First-principles data

[r2SCAN meta-GGA] Ni6GeSi (space group P4/mmm): Ni–Ni nearest-neighbor distance = 2.44 Å, Ni–Si nearest-neighbor distance = 2.44 Å, Ni–Ge nearest-neighbor distance = 2.47 Å
[r2SCAN meta-GGA] NiIrPt6 (space group I4/mmm): Ir–Pt nearest-neighbor distance = 2.68 Å, Ni–Pt nearest-neighbor distance = 2.68 Å, Pt–Pt nearest-neighbor distance = 2.73 Å
[r2SCAN meta-GGA] MnSb (space group Pmma): Mn–Sb nearest-neighbor distance = 2.67 Å, Mn–Mn nearest-neighbor distance = 2.73 Å
[r2SCAN+rVV10] C10H8N2O2 (space group Pc): H–O nearest-neighbor distance = 1.04 Å, C–H nearest-neighbor distance = 1.07 Å, C–O nearest-neighbor distance = 1.23 Å, C–N nearest-neighbor distance = 1.31 Å, C–C nearest-neighbor distance = 1.36 Å
[r2SCAN meta-GGA] Sc5Sb3S (space group P63/mcm): Sc–S nearest-neighbor distance = 2.61 Å, Sc–Sb nearest-neighbor distance = 2.95 Å
[r2SCAN meta-GGA] Y3MgCo2 (space group P4/mmm): Y–Co nearest-neighbor distance = 2.89 Å, Y–Mg nearest-neighbor distance = 3.42 Å
[r2SCAN meta-GGA] Sr5GeSi2 (space group I4/mcm): Si–Si nearest-neighbor distance = 2.46 Å, Sr–Si nearest-neighbor distance = 3.27 Å, Sr–Ge nearest-neighbor distance = 3.45 Å
[r2SCAN+U] RbBaUI6 (space group P-31c): U–I nearest-neighbor distance = 3.16 Å, Ba–I nearest-neighbor distance = 3.45 Å, Rb–I nearest-neighbor distance = 3.70 Å
[r2SCAN meta-GGA] Pd2PtIn (space group Pmmn): Pd–Pt nearest-neighbor distance = 2.77 Å, Pd–In nearest-neighbor distance = 2.79 Å
[r2SCAN+rVV10] Tl3Bi3UTe8 (space group R-3m): U–Te nearest-neighbor distance = 3.10 Å, Bi–Te nearest-neighbor distance = 3.14 Å, Tl–Te nearest-neighbor distance = 3.37 Å
[r2SCAN meta-GGA] Ba2Eu2Cu2Ti2O11 (space group P4/mmm): Ti–O nearest-neighbor distance = 1.87 Å, Cu–O nearest-neighbor distance = 1.96 Å, Eu–O nearest-neighbor distance = 2.44 Å, Ba–O nearest-neighbor distance = 2.77 Å
[r2SCAN meta-GGA] NaAcMo2O8 (space group I-4): Mo–O nearest-neighbor distance = 1.77 Å, Ac–O nearest-neighbor distance = 2.57 Å, Na–O nearest-neighbor distance = 2.57 Å
[r2SCAN meta-GGA] PdPtAgIn (space group Pmmm): Pd–Ag nearest-neighbor distance = 2.82 Å, Pt–In nearest-neighbor distance = 2.82 Å
[r2SCAN meta-GGA] ZrPdSi (space group P2_1/m): Pd–Si nearest-neighbor distance = 2.48 Å, Zr–Si nearest-neighbor distance = 2.75 Å
[r2SCAN+U] RbNiScF6 (space group Imma): Ni–F nearest-neighbor distance = 1.96 Å, Sc–F nearest-neighbor distance = 2.00 Å, Rb–F nearest-neighbor distance = 2.81 Å
[r2SCAN meta-GGA] ZrTiMoIr (space group F-43m): Ti–Ir nearest-neighbor distance = 2.78 Å, Ti–Mo nearest-neighbor distance = 2.78 Å, Zr–Mo nearest-neighbor distance = 2.78 Å
[r2SCAN meta-GGA] Rb2Pd3ZrS6 (space group Fmmm): Pd–S nearest-neighbor distance = 2.34 Å, Zr–S nearest-neighbor distance = 2.58 Å, Rb–S nearest-neighbor distance = 3.28 Å
[r2SCAN meta-GGA] BaSrCr2O8 (space group R-3): Cr–O nearest-neighbor distance = 1.63 Å, Sr–O nearest-neighbor distance = 2.54 Å, Ba–O nearest-neighbor distance = 2.86 Å
[r2SCAN meta-GGA] Yb2Ge (space group Pnma): Yb–Ge nearest-neighbor distance = 2.93 Å
[r2SCAN meta-GGA] Ba3Ga10GeO20 (space group C2/m): Ga–O nearest-neighbor distance = 1.81 Å, Ge–O nearest-neighbor distance = 1.87 Å, Ba–O nearest-neighbor distance = 2.63 Å
[r2SCAN meta-GGA] Ba2BiVO6 (space group Cmc2_1): V–O nearest-neighbor distance = 1.71 Å, Bi–O nearest-neighbor distance = 2.21 Å, Ba–O nearest-neighbor distance = 2.63 Å
[r2SCAN meta-GGA] CaAl3 (space group P6_3/mmc): Al–Al nearest-neighbor distance = 2.72 Å, Ca–Al nearest-neighbor distance = 3.23 Å
[r2SCAN+rVV10] KMgPaTe3 (space group P21/m): Mg–Te nearest-neighbor distance = 2.72 Å, Pa–Te nearest-neighbor distance = 3.08 Å, K–Te nearest-neighbor distance = 3.48 Å
[r2SCAN+U+rVV10] KCuInCl6 (space group C2): Cu–Cl nearest-neighbor distance = 2.30 Å, In–Cl nearest-neighbor distance = 2.45 Å, K–Cl nearest-neighbor distance = 3.07 Å